Calculated properties

rev-vdW-DF2 predicts that ScB2N3 (Amm2) (on the lattice of AlB2N3) (remark: doubtful) has a directionally averaged hole effective mass (harmonic mean) of 1.404 mₑ.
DFT-r2SCAN gives Ca2LaCP (P4mm) a lattice constant a of 4.615 Å, a c-axis lattice parameter of 6.015 Å, a ρ of 3.397 g/cm3 and an average nearest-neighbor distance of 2.486 Å.
SevenNet-0 (machine-learned potential) predicts that Sn5Ge3 (P-43m) has a bulk modulus K of 41 GPa.
DFT-PBEsol predicts that HfZrNbN3 (Imm2) (+1% uniaxial strain along [100]) has a distance from hafnium to the furthest atom in its first coordination sphere of 2.228 Å and an average lateral strain of -0.283 %.
MACE-MPA-0 (machine-learned potential) predicts that BaMnPBi (I4/mmm) (-4.5% uniaxial strain along [001]) (remark: not the ground state) has an average volume per atom of 26 Å³ per atom.
DFT-PBE predicts that BaSrHf2O6 (P4/mmm) (-0.8% biaxial strain in the (001) plane) has a total energy per atom referenced to zero strain of 2.357 meV/atom and an average in-plane stress (tensile positive) of -3.103 GPa.
DFT-PBEsol predicts that Pb3S2Se (P-3m1) (remark: without LO-TO splitting) has a maximum zone-center phonon frequency (no LO-TO splitting) of 228 1/cm.
DFT-PBE gives PbHgSe2 (R-3m) a calculated electronic band gap of 0.0 eV.
DFT-PBEsol gives Co6Cu (R-3m) (-2% biaxial strain in the (0001) plane) an out-of-plane strain normal to (0001) of 1.107 %.
DFT-r2SCAN gives BaIn2SiGe (I4mm) (remark: doubtful) a DOS within ~0.2 eV of EF of 0.321 states/eV per atom.
rev-vdW-DF2 predicts that tin tetrabromide (P2_1/c) (at 6 GPa) has a directionally averaged hole effective mass (harmonic mean) of 0.633 mₑ.
PBE+D3(BJ) gives ordered SnS1.5Se0.5 (P3m1) (on the lattice of W2S3Se) an average nearest-neighbor distance of 2.598 Å.